Calculated properties

compound & symmetry & theory & result \\
\hline
Ba(AsF$_3$)(AsF$_6$)$_2$ & P2$_1$2$_1$2$_1$ & r2SCAN + spin-orbit coupling & band gap E$_g$ including spin-orbit coupling (r2SCAN) 6.01 eV \\
SrCrPa2O8 & Cmmm & DFT-r2SCAN & m$_e$* along a 2.5 mₑ \\